| crystal | system | functional | remark | result |
|---|---|---|---|---|
| amorphous phase of In-Ga-Zn-O with 2:3:1 cation stoichiometry | Ga atom (bonded to 4 O; 3.16 Å from the defect) at interstitial H (charge +1; as a hydroxyl; nearest metals Ga at 2.5 Å, In at 2.6 Å, Ga at 2.7 Å, In at 2.9 Å and Ga at 2.9 Å) | HSE06 on r2SCAN geometries | such values missed their lab check; a learned potential made the glass | ⁷¹Ga quadrupolar coupling constant C_Q 20.7 MHz |
| amorphous In-Ga oxide (In:Ga = 1:2) | Ga atom (bonded to 4 O; 3.02 Å from the defect) at an O vacancy (charge 0; the missing O was bonded to 3 Ga; nearest metals Ga at 1.5 Å, Ga at 1.5 Å, Ga at 2.4 Å, Ga at 3.0 Å and Ga at 3.0 Å) | HSE06 on r2SCAN geometries | such values missed their lab check; a learned potential made the glass | ⁷¹Ga quadrupolar coupling constant C_Q 22.3 MHz |
| amorphous Ga-Zn-O with Ga:Zn = 5:1 | Ga atom (bonded to 4 O at 1.80 to 1.88 Å) (the higher in coupling of 2 such), non-defective cell, melt-quench realization 7 | LAK on r2SCAN geometries | such values missed their lab check; a learned potential made the glass | ⁷¹Ga quadrupolar coupling constant C_Q 13.6 MHz |
| amorphous In-Ga-O with In:Ga = 1:5 | Ga atom (bonded to 5 O at 1.88 to 2.11 Å), non-defective cell, melt-quench realization 4 | LAK on r2SCAN geometries | such values missed their lab check; a learned potential made the glass | ⁷¹Ga quadrupolar coupling constant C_Q -11.6 MHz |
| amorphous phase of In-Ga-Zn-O with 3:2:1 cation stoichiometry | Ga atom (bonded to 4 O at 1.82 to 1.88 Å), non-defective cell, melt-quench realization 6 | r2SCAN with semicore states | such values missed their lab check; a learned potential made the glass; the sign means little, as η is near 1 | ⁷¹Ga quadrupolar coupling constant C_Q 16.5 MHz |
| amorphous Ga-Zn oxide (Ga:Zn = 1:1) | Ga atom (with a share of the trapped electrons; neighbours O at 1.87, 1.89 and 2.07 Å; nearest metal Ga at 2.54 Å; 4.54 Å from the defect) at interstitial H (charge -1; as a hydroxyl; nearest metals Ga at 2.4 Å, Ga at 2.6 Å, Zn at 2.7 Å, Ga at 2.8 Å and Ga at 2.8 Å) | r2SCAN | such values missed their lab check; a learned potential made the glass; metals trap two of the electrons | ⁷¹Ga quadrupolar coupling constant C_Q 26.4 MHz; asymmetry parameter of the nuclear quadrupole interaction 0.73 |
| amorphous phase of In-Ga-Zn-O with 1:4:1 cation stoichiometry | Ga atom (bonded to 4 O; 2.70 Å from the defect) at an O vacancy holding one H (charge -1; as H on metal; the missing O was bonded to 2 Ga and 1 Zn; nearest metals Ga at 1.3 Å, Ga at 1.7 Å, Zn at 2.1 Å, Ga at 3.0 Å and Ga at 3.5 Å) | r2SCAN | such values missed their lab check; a learned potential made the glass; metals trap two of the electrons, and in HSE06 such forms are almost never as stable as charge +1; the sign means little, as η is near 1 | ⁷¹Ga quadrupolar coupling constant C_Q 16.0 MHz; asymmetry parameter of the nuclear quadrupole interaction 0.98 |
| amorphous Ga-Zn-O with Ga:Zn = 2:1 | Ga atom (bonded to 4 O at 1.80 to 1.89 Å) (the higher in coupling of 2 such), non-defective cell, melt-quench realization 3 | r2SCAN with semicore states | such values missed their lab check; a learned potential made the glass | ⁷¹Ga quadrupolar coupling constant C_Q -17.7 MHz |